Q: What does rev-vdW-DF2 give for the surface step BHOC(CH3)(CHC(CH3)(O))* → BOC(CH3)(CHC(CH3)(O))* + H* on the Rh(100) surface (remark: this method missed its lab check; a bond is so stretched that an adsorbate may be little more than its pieces)?
A: The activation barrier from the adsorbed reactant is 0.00 eV.

Task: estimate the r2SCAN+rVV10//rev-vdW-DF2 result for the reaction Ru(acac)2(CO)2* → Ru(acac)2(CO)* + CO* on Ru(10-15) precovered with 8.9 H per nm² (1.69 nm² cell, acac: acetylacetonate) (remark: the same calculation in rev-vdW-DF2 missed its lab check on clean surfaces' barriers).
Answer: activation barrier from the adsorbed reactant 0.04 eV

Q: What does rev-vdW-DF2 give for the reaction cyclo[C(CH2CH3)(Si)CHCHCHCH]* → (EtCp)* + Si* on Co/Si-terminated CoSi2(110) (remark: this method missed its lab check)?
A: The activation barrier from the adsorbed reactant is 0.65 eV.

Task: estimate the r2SCAN+rVV10//rev-vdW-DF2 result for the elementary step cyclo[C(CF3)CHC(CF3)OSiHO]* → SiHOC(CF3)(CHC(CF3)(O))* on the Ir(111) surface (remark: the same calculation in rev-vdW-DF2 missed its lab check).
Answer: activation barrier from the adsorbed reactant 0.74 eV

Task: estimate the rev-vdW-DF2 result for the surface reaction Al(CH3CH(CH2)CH3)F2(ads) → Al(CH3CH(CH2)CH3)F(ads) + F(ads) on aluminum-terminated NiAl(100) (remark: this method missed its lab check).
Answer: activation barrier from the adsorbed reactant 0.41 eV and energy of the transition state relative to the gas-phase reactant -2.23 eV

Q: What does RPBE//rev-vdW-DF2 give for the reaction (Cp)* → cyclo[CCHCHCHCH]* + H* on Al/Cu-terminated θ-CuAl2(101)?
A: The activation barrier from the adsorbed reactant is 1.38 eV.

Q: What does optB88-vdW//rev-vdW-DF2 give for the reaction (CH3)2NNH2* → N(CH3)2* + NH2* on Mo(110) precovered with 10.7 NH per nm² (1.12 nm² cell) (remark: the same calculation in rev-vdW-DF2 missed its lab check on clean surfaces' barriers; further bonds break past the saddle)?
A: The activation barrier from the adsorbed reactant is 0.72 eV.

Task: estimate the RPBE//rev-vdW-DF2 result for the reaction HfHCl2* → HfHCl* + Cl* on Hf/N-terminated HfN(100).
Answer: activation barrier from the adsorbed reactant 0.69 eV

Task: estimate the RPBE//rev-vdW-DF2 result for the reaction Al(CH3)3* → Al(CH3)2* + CH3* on Al-terminated RuAl(100) precovered with 1.9 dmbd per nm² (1.61 nm² cell, dmbd: 2,3-dimethylbutadiene).
Answer: activation barrier from the adsorbed reactant 1.09 eV and energy of the transition state relative to the gas-phase reactant 1.13 eV

Task: estimate the r2SCAN+rVV10//rev-vdW-DF2 result for the reaction AlCpI2* → AlCpI* + I* on Al-terminated D023-ZrAl3(110) (remark: the same calculation in rev-vdW-DF2 missed its lab check).
Answer: activation barrier from the adsorbed reactant 0.09 eV and energy of the transition state relative to the gas-phase reactant -2.34 eV

Task: estimate the rev-vdW-DF2 result for the elementary step CH3N(C)CH2CNCH* + * → CH3N(C)CH2CNC* + H* on Co(0001) (remark: this method missed its lab check).
Answer: activation barrier from the adsorbed reactant 0.27 eV